Within r²SCAN on HSE06 geometries, a chlorine dopant on a carbon site adjacent to an interstitial hydrogen atom in 4H-SiC (4H polytype, charge -1, spin 1/2, on the hexagonal site of C, about C1 symmetry, nucleus: C with 4 Si at 1.87 to 1.89 Å, 4.39 Å from the atom with the most spin) (remark: in a test radical the isotropic part was over 25% off the all-electron value) is found to have a ¹³C isotropic hyperfine parameter a_iso of 23.8 MHz and a b(¹³C) (where A∥ = a + 2b) of 1.37 MHz.

Within r²SCAN on HSE06 geometries, nitrogen at a substitutional site in diamond (C) (charge 0, spin 1/2, about C3v symmetry, nucleus: C with 4 C at 1.53 to 1.54 Å, 3.73 Å from the atom with the most spin, mean of 3 alike) (remark: in a test radical the isotropic part was over 25% off the all-electron value) is found to have a ¹³C isotropic hyperfine parameter a_iso of 13.2 MHz and a b(¹³C) (where A∥ = a + 2b) of 1.18 MHz.